Crystal	Symmetry	System	Method	Remark	log₁₀ Dtr of F in the defect-free crystal at 800 K (uMLIP-MD, value or upper bound) [cm²/s]	log₁₀ σ_ion of F (value or upper limit, 800 K, perfect crystal, uMLIP-MD) [S/cm]
hexagonal LaThOF5	P-6m2	element: F, temperature: 800, vacancies: 0	PET-MAD, by classical dynamics	an upper limit	-8.35	-3.32